First-principles data

Formula; Symmetry; Case; Functional; Remark; Result
D019 TiAl3; -; neutral Ti-on-Al antisite, 48 atoms/cell; MGGAC; -; density of states within about 0.4 eV of the Fermi level 0.494 states/eV per atom
Ti2NbRuAl4; Pmmm; neutral Ti-on-Al antisite (next to 4 Al, 4 Nb and 4 Ti), 32-atom cell; DFT-HSE06; -; density of states within about 0.4 eV of the Fermi level 0.511 states/eV per atom
MgScAu2Si2; #38; Sn-for-Si substitution, site fraction 1/8; mBEEF; -; density of states within about 0.4 eV of the Fermi level 0.303 states/eV per atom
PdNi3GeSi3; #6; neutral Pd vacancy, 32 atoms/cell; DFT-PBEsol; -; density of states within about 0.4 eV of the Fermi level 0.306 states/eV per atom
CoCrFeO4; #74; neutral Cr vacancy, 28 atoms/cell; DFT-r2SCAN; not the ground state; "density of states within about 0.4 eV of the Fermi level 0.363 states/eV per atom; spin polarisation near the Fermi level 28.03 %; net spin moment of the cell 41.97 μB; largest spin moment on one atom 3.866 μB"
SrCu; Pnma; neutral Cu vacancy (site 2 of 2), 32-atom cell; DFT-HSE06; -; density of states within about 0.4 eV of the Fermi level 0.493 states/eV per atom
Ca4Nb4Sn3Ge; Amm2; -; HISS; -; density of states within about 0.4 eV of the Fermi level 0.447 states/eV per atom
Ti3TaNb3C7; #160; -; vdW-DF; -; density of states within about 0.4 eV of the Fermi level 0.312 states/eV per atom
Ti3AgAl4; P2/m; neutral Al vacancy (next to 2 Ag, 4 Al and 6 Ti), 32-atom cell; DFT-HSE06; -; density of states within about 0.4 eV of the Fermi level 0.540 states/eV per atom
ZrCr6P4; #187; -; DFT-r2SCAN; -; density of states within about 0.4 eV of the Fermi level 0.981 states/eV per atom
NiIn2Te4; I-4; Pt substituting for Ni, 1 in 5; DFT-PBEsol; -; density of states within about 0.4 eV of the Fermi level 0.648 states/eV per atom
Ca6YSe8; #139; Ta-for-Ca substitution, site fraction 1/12; HISS; -; density of states within about 0.4 eV of the Fermi level 0.107 states/eV per atom
Zn2Ga3Al6; #166; neutral Zn vacancy, 44 atoms/cell; r2SCAN+D3(BJ); -; density of states within about 0.4 eV of the Fermi level 0.323 states/eV per atom
CdPbAsSb; #8; -; DFT-PBEsol; -; "density of states within about 0.4 eV of the Fermi level 0.186 states/eV per atom; shear modulus (Hill average) 12.93 GPa; Young's modulus (Hill average) 35.16 GPa; Poisson's ratio (Hill average) 0.359; longitudinal speed of sound in a polycrystal 2.971 km/s; transverse speed of sound in a polycrystal 1.393 km/s"
Nb5Si4; #193; neutral interstitial B, 36 atoms/cell; DFT-HSE06; -; density of states within about 0.4 eV of the Fermi level 0.442 states/eV per atom
Mn5FeNi4; #83; -; DFT-PBEsol; -; "density of states within about 0.4 eV of the Fermi level 0.924 states/eV per atom; spin polarisation near the Fermi level 1.72 %; largest spin moment on one atom 3.428 μB"